Simulation summary

wurtzite GaN (P63mc), Sc on Ga's site next to a vacancy of N, charge -1, spin 1, about Cs symmetry, nucleus: Ga with 3 N at 1.99 to 2.00 Å, 2.87 Å from the atom with the most spin by DD-PBE0 on HSE06 geometries (remark: the ground state is unsure; the isotropic part lacks core polarization) -> isotropic ⁶⁹Ga hyperfine coupling a 700 MHz, axial ⁶⁹Ga hyperfine coupling b (A∥ = a + 2b) 24.4 MHz